{"compound": "Ge2 Mn1 Te4", "space_group": "No. 166", "system": "point defect Sn_Mn, 1 of 4 replaced", "method": "r2SCAN", "density of states within about 0.4 eV of the Fermi level [states/eV per atom]": 0.370, "spin polarisation near the Fermi level [%]": 32.60, "net spin moment of the cell [μB]": 10.47, "largest spin moment on one atom [μB]": 4.038}
{"compound": "Zr8GaCo3", "space_group": "P422", "method": "PBEsol", "density of states within about 0.4 eV of the Fermi level [states/eV per atom]": 1.243, "shear modulus (Hill average) [GPa]": 22.69, "Young's modulus (Hill average) [GPa]": 64.19, "highest zone-centre vibration of the computed cell [cm⁻¹]": 226.1, "energy of mixing from Zr2Co and Zr2Ga in the I4/mcm structure [meV/atom]": 29.87, "Poisson's ratio (Hill average)": 0.414}
{"compound": "Ag3 Al4", "space_group": "No. 146", "method": "r2SCAN", "density of states within about 0.4 eV of the Fermi level [states/eV per atom]": 0.314}
{"compound": "Al2 Au2 U1", "space_group": "No. 67", "method": "MS1", "remark": "not the ground state", "density of states within about 0.4 eV of the Fermi level [states/eV per atom]": 0.959, "spin polarisation near the Fermi level [%]": 47.66, "largest spin moment on one atom [μB]": 2.442}
{"compound": "Ag2 Ca3 Zn1", "space_group": "No. 123", "system": "point defect Zr_Ca (next to 4 Ag and 4 Zn), 1 of 12 replaced", "method": "LDA", "density of states within about 0.4 eV of the Fermi level [states/eV per atom]": 0.653}
{"compound": "fcc zirconium", "system": "point defect B_i⁰, 27-atom host supercell", "method": "HSE06", "density of states within about 0.4 eV of the Fermi level [states/eV per atom]": 1.075}
{"compound": "Al8 Cu3 Ru1", "space_group": "No. 221", "system": "point defect Pd_Cu, 1 of 6 replaced", "method": "PBEsol", "density of states within about 0.4 eV of the Fermi level [states/eV per atom]": 0.417}
{"compound": "C1 N3 S3 Sc8", "space_group": "No. 166", "system": "point defect S_C⁰, 60-atom host supercell", "method": "AM05", "density of states within about 0.4 eV of the Fermi level [states/eV per atom]": 0.360}
{"compound": "C2 Si1 Ti6", "space_group": "No. 174", "method": "WC", "density of states within about 0.4 eV of the Fermi level [states/eV per atom]": 0.665}
{"compound": "Cr1 Re4 Si3", "space_group": "No. 140", "method": "PBEsol", "density of states within about 0.4 eV of the Fermi level [states/eV per atom]": 0.785}
{"compound": "Ge4 Ir1", "space_group": "No. 152", "system": "point defect Re_Ge (site 2 of 3), 1 of 24 replaced", "method": "HISS", "density of states within about 0.4 eV of the Fermi level [states/eV per atom]": 0.203}
{"compound": "Cr1 Hf2 Si2", "space_group": "No. 127", "system": "point defect Cu_Cr, 1 of 6 replaced", "method": "N12", "density of states within about 0.4 eV of the Fermi level [states/eV per atom]": 0.521}
{"compound": "YZnIn6", "space_group": "P4/mmm", "system": "neutral Y vacancy, 32-atom cell", "method": "OFR2", "density of states within about 0.4 eV of the Fermi level [states/eV per atom]": 0.486}
{"compound": "Ag3 Ba1 Te3", "space_group": "No. 148", "system": "point defect V_Ag⁰, 28-atom host supercell", "method": "PBEsol", "density of states within about 0.4 eV of the Fermi level [states/eV per atom]": 0.657}
{"compound": "Ni5 Zn7 Zr1", "space_group": "No. 5", "method": "HSE06", "density of states within about 0.4 eV of the Fermi level [states/eV per atom]": 0.394}
{"compound": "As3 Cd4 Na1", "space_group": "No. 166", "system": "point defect Al_Cd (3-fold site), 1 of 16 replaced", "method": "HSE06", "density of states within about 0.4 eV of the Fermi level [states/eV per atom]": 0.125}